We ran AM05 on Ta3VO10 [Amm2] and found that its theoretical band gap is 1.85 eV.
When GaIn$_2$Sb$_5$Sc$_2$ [Imm2] is calculated with MACE-MPA-0 (machine-learned potential) (remark: without LO-TO splitting), the top optical phonon is 187 cm⁻¹.
We ran PBEsol+D3 on bütschliite C$_2$CaK$_2$O$_6$ (+3% uniaxial strain parallel to [1-100]) and found that its theoretical smallest direct gap is 4.248 eV.
We ran PBE on NbTaO4 [Cmmm] and found that its density of states within about 0.2 eV of the Fermi level is 0.503 states/eV per atom.
When In$_2$Li$_2$S$_3$Se [C2] is calculated with r2SCAN+D3(BJ)-ATM, the volume is 23.3 Å³ per atom.
We ran PBEsol on GeHfN$_8$Si$_4$ [F-43m] and found that its static permittivity is 14.2.
When HfMoO$_5$ [Pm] (+1.5% (001) biaxial strain, out-of-plane dimension fixed) is calculated with PW91 (remark: doubtful), the mean electron mass is 1.24 electron masses.
When CrF$_6$FeNa [P1] is calculated with PBE+U, the energy of formation is -2.92 eV per atom.
We ran MACE-MPA-0 (machine-learned potential) on WRuIrCo [Pmmm] (+1.5% uniaxial strain along [100]) (remark: without LO-TO splitting) and found that its top optical phonon is 199 cm⁻¹.
When Pb5S2Se3 [C2/m] is calculated with PBEsol, the volume is 27.3 Å³ per atom.
When Ca2Si2AsP2Br3 [#8] is calculated with PBE, the volume is 27.5 Å³ per atom.
When AlBiO$_6$Sc$_2$ [R3] is calculated with PBE, the hole mass (harmonic mean over directions) is 3.070 m_e, the shear modulus (Hill average) is 64.19 GPa, the Young's modulus (Hill average) is 169.5 GPa, the elastic constant C11 is 274.9 GPa and the elastic constant C12 is 134.7 GPa.
Measurements on unstrained BaTiO3 (tetragonal, P4mm) find a smallest direct gap of 3.05 eV (single crystal, 298 K, from k^2 extrapolation, optical absorption edge). When rhombohedral BaTiO3 [R3m] (+2.4% biaxial strain in the (0001) plane) is calculated with GLLB-SC, the theoretical smallest direct gap is 5.047 eV.
We ran PBE on SiSn [P3m1] and found that its density of states at the Fermi level is 0.183 states/eV per atom.
We ran EAM (force field) on Mo$_4$W [Fmmm] (-1% isotropic strain within the (001) plane) and found that its energy relative to the unstrained cell is 4.810 meV/atom and its mean in-plane stress, positive in tension is -4.985 GPa.
When Ge$_2$Ni$_2$PdRuSi$_2$ [Pm] is calculated with optB88-vdW, the density of states within about 0.4 eV of the Fermi level is 0.299 states/eV per atom.